crystal, space group, system, functional, remark, result
AlCl3, C2/m, -, r²SCAN+rVV10, -, "computed direct gap Eg,dir 5.919 eV"
GeSi₁₃, #1, -, DFT-LDA, -, computed largest energy gap near the Fermi level 0.509 eV; computed highest occupied to lowest unoccupied eigenvalue gap 0.509 eV
Ga2AlPAs2, Imm2, "(010) surface, 11.9 Å film", r²SCAN, -, computed band gap Eg 1.3 eV
In₂CdSnO₄, #25, "neutral Sn-on-Cd antisite defect, 32-atom cell", GGA-PBEsol, -, D(E) averaged from about 0.4 eV below to about 0.4 eV above EF 0.208 states/eV per atom
spinel Ge₃N₄, -, "Al substitutional on Ge (4-fold site), 1 in 12", DFT-LDA, -, net magnetic moment of the simulation cell (spin only) 0.916 Bohr magnetons; largest local magnetic moment (spin contribution) 0.099 Bohr magnetons
Hf₂ZrSe₆, #164, "P substitutional on Se (site 2 of 3), 4.17% P", rSCAN, doubtful, net magnetic moment of the simulation cell (spin only) 0.013 Bohr magnetons; largest local magnetic moment (spin contribution) 0.001 Bohr magnetons
W₇Ta, #115, -, r²SCAN, -, D(E) averaged from about 0.4 eV below to about 0.4 eV above EF 0.436 states/eV per atom
ordered Mg₀.₂Zn₀.₈S₀.₂Se₀.₈(112̄0) surface, #160, 6.1 Å film, BLYP, -, electron affinity (EA) 3.1 eV
L11 NiCu, R-3m, -, LDA (VWN), doubtful, net magnetic moment μ 0.0 μB/atom
Fe₂Pt₃Ni₃, #99, "Au substitutional on Ni (next to 4 Fe, 6 Ni and 2 Pt), 8.33% Au", vdW-DF-cx, -, D(E) averaged from about 0.4 eV below to about 0.4 eV above EF 0.960 states/eV per atom; spin polarization near EF -50.28 %; net magnetic moment of the simulation cell (spin only) 36.07 Bohr magnetons; largest local magnetic moment (spin contribution) 3.095 Bohr magnetons
CoNi₂Al₃, #164, -, PET-OMat-S (machine-learned potential), -, cell volume per atom 12 Å³/atom
ordered TiGaSn₀.₅Ge₀.₅, #99, "Cd substitutional on Sn, 1 in 4", GGA-PBEsol, -, length of lattice vector a 4.015 Å; cell length c 6.518 Å; average distance from the dopant site to its 9 nearest neighbors 2.812 Å; change in average atomic volume -0.763 %